DFT results

r2SCAN gives I trapped at a vacancy of Si in TiSi2 (Fddd) (I next to 5 Ti and 9 Si) a shortest I-Ti distance of 2.61 Å, a shortest I-Si distance of 2.80 Å and a distance of I from the nearest ideal Si site (a vacated one) of 0.05 Å.